crystal; symmetry; case; functional; remark; result; experimental value
orthorhombic VTa3Se10; Amm2, No. 38; -; DFT-PBEsol; -; "ρ 5.266 g cm⁻³; mean distance to the closest neighbouring atom 2.361 angstrom; lattice parameter a 8.592 angstrom; cell length b 8.616 angstrom; unit-cell parameter c 11.79 angstrom; first-shell ⟨d⟩ at the Se site 2.445 angstrom"; -
orthorhombic SnFeF4; Cmmm, No. 65; -; DFT-PBE; -; "ρ 4.359 g cm⁻³; mean distance to the closest neighbouring atom 2.121 angstrom; lattice parameter a 7.305 angstrom; cell length b 7.387 angstrom; unit-cell parameter c 3.538 angstrom; average nearest-neighbor distance at the 6-coordinate Sn site 2.425 angstrom"; -
trigonal W2TiS3Se3; P3m1, No. 156; -; rev-vdW-DF2; -; "ρ 7.141 g cm⁻³; mean distance to the closest neighbouring atom 2.465 angstrom; lattice parameter a 3.320 angstrom; unit-cell parameter c 18.24 angstrom; average nearest-neighbor distance at the 6-coordinate W site 2.502 angstrom"; -
cubic nickel monoselenide; Fm-3m, No. 225; (001) plane strained biaxially by +0.5%; DFT-PBEsol; -; "ρ 7.705 g cm⁻³; mean distance to the closest neighbouring atom 2.445 angstrom; shortest Se–neighbor distance in the first coordination shell 2.445 angstrom; distance from selenium to the furthest atom in its first coordination sphere 2.463 angstrom; strain perpendicular to the (001) plane -0.248 %"; unstrained NiSe (phase not stated): density = 7.2 g/cm³ (300 K)
hexagonal Zr2GeO3; P-6m2, No. 187; -; DFT-PBEsol; -; "ρ 6.356 g cm⁻³; mean distance to the closest neighbouring atom 2.278 angstrom; lattice parameter a 3.070 angstrom; unit-cell parameter c 9.703 angstrom; average nearest-neighbor distance at the 6-coordinate Zr site 2.232 angstrom"; -
ZrNi6Si6; P6/mmm; -; DFT-r2SCAN; -; "ρ 6.458 g cm⁻³; mean distance to the closest neighbouring atom 2.368 angstrom; lattice parameter a 4.914 angstrom; unit-cell parameter c 7.524 angstrom; average nearest-neighbor distance at the 10-coordinate Ni site 2.436 angstrom"; -
cubic PtCo; Pm-3m, No. 221; -; DFT-PBEsol; -; "ρ 16.10 g cm⁻³; mean distance to the closest neighbouring atom 2.572 angstrom; lattice parameter a 2.970 angstrom; average nearest-neighbor distance at the 8-coordinate Pt site 2.572 angstrom"; PtCo (P4/mmm): density = 15.7 g/cm³ (permanent-magnet alloy, 76.7 wt% Pt)
hexagonal AlSi3; P-6m2, No. 187; -; DFT-PBE; -; "ρ 3.095 g cm⁻³; mean distance to the closest neighbouring atom 2.726 angstrom; lattice parameter a 2.776 angstrom; unit-cell parameter c 8.943 angstrom; average nearest-neighbor distance at the 12-coordinate Al site 2.784 angstrom"; -
monoclinic Cd3SnSe2Te2; Pm, No. 6; -; rVV10; -; "ρ 6.489 g cm⁻³; mean distance to the closest neighbouring atom 2.920 angstrom; lattice parameter a 4.282 angstrom; cell length b 4.282 angstrom; unit-cell parameter c 12.13 angstrom; β (conventional cell) 90.03 deg"; -
orthorhombic Ti2ZrO6; C222, No. 21; -; DFT-PBE; -; "ρ 2.387 g cm⁻³; mean distance to the closest neighbouring atom 1.837 angstrom; lattice parameter a 5.819 angstrom; cell length b 10.41 angstrom; unit-cell parameter c 6.500 angstrom; average nearest-neighbor distance at the 4-coordinate Zr site 1.968 angstrom"; Ti2ZrO6 (srilankite, Pbcn): density = 4.77 g/cm³
tetragonal diindium pentatelluride; I4/m, No. 87; -; DFT-PBEsol; -; "ρ 6.202 g cm⁻³; mean distance to the closest neighbouring atom 2.856 angstrom; lattice parameter a 7.983 angstrom; unit-cell parameter c 7.290 angstrom; average nearest-neighbor distance at the 4-coordinate In site 2.829 angstrom"; -
monoclinic NbTa2TiN4; P2/m, No. 10; -; DFT-PBEsol; -; "ρ 11.35 g cm⁻³; mean distance to the closest neighbouring atom 2.155 angstrom; lattice parameter a 5.302 angstrom; cell length b 3.066 angstrom; unit-cell parameter c 5.330 angstrom; β (conventional cell) 109.4 deg"; -
tetragonal argentous fluoride; I4/mmm, No. 139; -; r²SCAN+D3(BJ); -; "ρ 6.972 g cm⁻³; mean distance to the closest neighbouring atom 2.370 angstrom; lattice parameter a 3.346 angstrom; unit-cell parameter c 10.79 angstrom; first-shell ⟨d⟩ at the Ag site 2.370 angstrom"; AgF (Fm-3m): density = 7.076 g/cm³ (293 K)
rhombohedral SnK4P2; R-3m, No. 166; -; DFT-PBEsol; -; "ρ 2.233 g cm⁻³; mean distance to the closest neighbouring atom 2.962 angstrom; lattice parameter a 5.647 angstrom; unit-cell parameter c 27.23 angstrom; average nearest-neighbor distance at the 2-coordinate Sn site 2.489 angstrom"; -
trigonal FeLiTl2F6; P-3m1, No. 164; -; DFT-PBE; -; "ρ 5.936 g cm⁻³; mean distance to the closest neighbouring atom 2.188 angstrom; lattice parameter a 6.056 angstrom; unit-cell parameter c 5.158 angstrom; average nearest-neighbor distance at the 12-coordinate Tl site 3.142 angstrom"; -
tetragonal TiHfPb2O6; P4mm, No. 99; (100) plane strained biaxially by +1.5%; DFT-PBE; -; "ρ 8.625 g cm⁻³; mean distance to the closest neighbouring atom 2.058 angstrom; shortest O–neighbor distance in the first coordination shell 1.752 angstrom; distance from oxygen to the furthest atom in its first coordination sphere 2.096 angstrom; strain perpendicular to the (100) plane -0.874 %"; -
MgAg6Cl8; Fm-3m; -0.8% biaxial strain in the (110) plane; DFT-PBEsol; -; "ρ 4.983 g cm⁻³; mean distance to the closest neighbouring atom 2.609 angstrom; shortest Cl–neighbor distance in the first coordination shell 2.515 angstrom; distance from chlorine to the furthest atom in its first coordination sphere 2.743 angstrom; strain perpendicular to the (110) plane 1.154 %"; -
tetragonal RuTiLa2O6; P4/mmm, No. 123; -; DFT-PBE; -; "ρ 6.972 g cm⁻³; mean distance to the closest neighbouring atom 2.117 angstrom; lattice parameter a 5.548 angstrom; unit-cell parameter c 4.045 angstrom; average nearest-neighbor distance at the 6-coordinate Ru site 2.014 angstrom"; -
monoclinic CrCdTe2; Cm, No. 8; -; DFT-PBEsol; not the ground state; "ρ 5.585 g cm⁻³; mean distance to the closest neighbouring atom 2.688 angstrom; lattice parameter a 7.981 angstrom; cell length b 4.392 angstrom; unit-cell parameter c 7.641 angstrom; β (conventional cell) 111.3 deg"; -
cubic tantalum monoarsenide; F-43m, No. 216; -; DFT-PBEsol; -; "ρ 8.986 g cm⁻³; mean distance to the closest neighbouring atom 2.486 angstrom; lattice parameter a 5.740 angstrom; minimum pair distance r_min around Ta sites 2.486 angstrom"; -
tetragonal GaHg2Ni3; P4/mmm, No. 123; -; DFT-PBE; -; "ρ 12.19 g cm⁻³; mean distance to the closest neighbouring atom 2.620 angstrom; lattice parameter a 2.993 angstrom; unit-cell parameter c 9.840 angstrom; average nearest-neighbor distance at the 14-coordinate Hg site 2.918 angstrom"; -
trigonal mercury(II) selenide; P3221, No. 154; -; DFT-PBE; -; "ρ 7.735 g cm⁻³; mean distance to the closest neighbouring atom 2.518 angstrom; lattice parameter a 4.567 angstrom; unit-cell parameter c 9.968 angstrom; average nearest-neighbor distance at the 2-coordinate Se site 2.518 angstrom"; HgSe (zincblende, F-43m): density = 8.2 g/cm³ (300 K)
trigonal InAuS2; P3m1, No. 156; -; DFT-PBE; -; "ρ 5.868 g cm⁻³; mean distance to the closest neighbouring atom 2.491 angstrom; lattice parameter a 4.180 angstrom; average nearest-neighbor distance at the 4-coordinate S site 2.611 angstrom"; -
orthorhombic LiSbTe2; Pmma, No. 51; -; DFT-PBEsol; -; "ρ 5.813 g cm⁻³; mean distance to the closest neighbouring atom 2.983 angstrom"; -